First-principles data

With r²SCAN, we obtain for FeSi4P4 (P1) (remark: signs depend on the cell's orientation) a piezoelectric matrix element d$_{21}$ (strain-charge form) of -0.3 pC/N, a piezoelectric matrix element d$_{22}$ (strain-charge form) of 0.6 pC/N, a piezoelectric matrix element d$_{23}$ (strain-charge form) of 0.4 pC/N, a piezoelectric matrix element d$_{24}$ (strain-charge form) of 0.1 pC/N, a piezoelectric matrix element d$_{25}$ (strain-charge form) of 0.1 pC/N and a piezoelectric matrix element d$_{26}$ (strain-charge form) of 0.2 pC/N.
With PBEsol+U, we obtain for CuV$_{5}$O$_{12}$ (C2) (remark: signs depend on the cell's orientation) a piezoelectric matrix element d$_{14}$ (strain-charge form) of -0.8 pC/N, a piezoelectric matrix element d$_{16}$ (strain-charge form) of 3.2 pC/N, a piezoelectric matrix element d$_{21}$ (strain-charge form) of 3.6 pC/N, a piezoelectric matrix element d$_{22}$ (strain-charge form) of -3.3 pC/N, a piezoelectric matrix element d$_{23}$ (strain-charge form) of 1.1 pC/N and a piezoelectric matrix element d$_{25}$ (strain-charge form) of -1.1 pC/N.
With r²SCAN, we obtain for manganese tetraphosphide (MnP$_{4}$) (Cc) (remark: signs depend on the cell's orientation) a piezoelectric matrix element d$_{11}$ (strain-charge form) of -0.2 pC/N, a piezoelectric matrix element d$_{12}$ (strain-charge form) of 0.1 pC/N, a piezoelectric matrix element d$_{13}$ (strain-charge form) of -0.1 pC/N, a piezoelectric matrix element d$_{15}$ (strain-charge form) of -0.1 pC/N, a piezoelectric matrix element d$_{24}$ (strain-charge form) of 0.2 pC/N and a piezoelectric matrix element d$_{26}$ (strain-charge form) of 0.2 pC/N.
Calculations on SrAg$_{2}$SnSe$_{3}$S (P1) with r2SCAN+rVV10 and r2SCAN (remark: signs depend on the cell's orientation) yield a piezoelectric matrix element d$_{31}$ (strain-charge form) of 1.1 pC/N, a piezoelectric matrix element d$_{32}$ (strain-charge form) of 1.5 pC/N, a piezoelectric matrix element d$_{33}$ (strain-charge form) of -1.7 pC/N, a piezoelectric matrix element d$_{34}$ (strain-charge form) of 8.2 pC/N, a piezoelectric matrix element d$_{35}$ (strain-charge form) of -12.2 pC/N and a piezoelectric matrix element d$_{36}$ (strain-charge form) of -4.9 pC/N.